Computed values

| Compound | Symmetry | Method | Remark | Magnetic moment [μB per atom] |
|---|---|---|---|---|
| Cs4CuGaTe4 | #50 | r2SCAN+rVV10 | - | 0.0 |
| Ni2FeF7 | #2 | r2SCAN+U | - | 0.1 |
| Bi2ZrSnS6 | #36 | r2SCAN+rVV10 | - | 0.0 |
| Tc9Ge | #38 | r2SCAN | - | 0.0 |
| ScGeBO5 | #67 | r2SCAN | - | 0.0 |
| Co4Ni3B3 | #186 | r2SCAN | the magnetic order is undecided | 0.0 |
| ZnSc2Se4 | #227 | r2SCAN+rVV10 | - | 0.0 |
| YRhTiO5 | C2/c | r2SCAN | - | 0.0 |
| Cr2SnSe5 | #187 | r2SCAN+rVV10 | - | 0.0 |
| Fe6In7GaO21 | #176 | r2SCAN+U | - | 0.0 |
| FeIrGa | #12 | r2SCAN+rVV10 | - | 1.0 |
| PdV4O9 | P4/n | r2SCAN+U | - | 0.0 |